According to DFT-r2SCAN, ZrAuZn<sub>2</sub> in Cmcm has a density of 10.28 g/cm³, an energy above competing phases of 4 meV/atom, a cohesive energy of 3.44 eV/atom and a states at Fermi level of 0.42 per eV per atom.
At the Boltzmann equation in r2SCAN level, Al<sub>5</sub>Sb<sub>3</sub>Te<sub>3</sub> in Pmm2 shows a share of the lattice thermal conductivity that is tunnelling between modes at 300 K by the Boltzmann equation in r2SCAN of 0.61 %, a ratio of the best direction's lattice thermal conductivity to the worst's at 300 K by the Boltzmann equation in r2SCAN of 2.54, a lattice thermal conductivity in r2SCAN at 300 K in the worst direction of 5.40 W/(m K), a mean width of the phonons, as a share of their frequency, at 300 K by the Boltzmann equation in r2SCAN of 0.44 % and a mean lattice thermal conductivity at 300 K by the Boltzmann equation in r2SCAN of 8.81 W/(m K).
At the DFT-PBEsol level, B2 YCd in Pm-3m shows a logarithmic mean energy of the phonons that couple of 9.9 meV, a London penetration depth without defects of 58 nm, a coherence length without defects of 1606 nm and a product of λ and the phonons' mean square energy of 64 meV².
According to DFT-HSE06, Tl<sub>4</sub>SnS<sub>4</sub> in P2<sub>1</sub>/c has a calculated band gap of 2.49 eV. When it is measured, the band gap is 2.0 eV.
According to r2SCAN+rVV10, Sr<sub>2</sub>PdHg in P2<sub>1</sub>/m has an energy of formation of -0.58 eV per atom.
According to r2SCAN+rVV10, ZnIn<sub>2</sub>SnO<sub>6</sub> in R3 has a calculated least direct gap of 1.92 eV.
At the DFT-r2SCAN level, CaScPd<sub>2</sub> in P4/mmm shows a bulk modulus of 79 GPa.
At the r2SCAN+rVV10 level, Al<sub>4</sub>Sb<sub>3</sub>P in I-42m shows a volume of 26.7 Å³ per atom.